Computed values

formula & symmetry & theory & result \\
\hline
Ba3NiAu & C2/m & r2SCAN+rVV10 & Ni-site μ$_{spin}$ magnitude (incl. SOC) 0.27 Bohr magnetons \\
La2NiIr3As4 & P-4m2 & r²SCAN & Ni-site μ$_{spin}$ magnitude (incl. SOC) 0.64 Bohr magnetons \\
Li$_4$OsTcO$_6$ (lithium osmium technetium oxide) & No. 5 & r²SCAN & Os-site μ$_{spin}$ magnitude (incl. SOC) 0.46 Bohr magnetons; Tc-site μ$_{spin}$ magnitude (incl. SOC) 1.18 Bohr magnetons \\
Rb$_2$ReBr$_2$Cl$_4$ & No. 139 & r2SCAN+rVV10 & Re-site μ$_{spin}$ magnitude (incl. SOC) 1.78 Bohr magnetons \\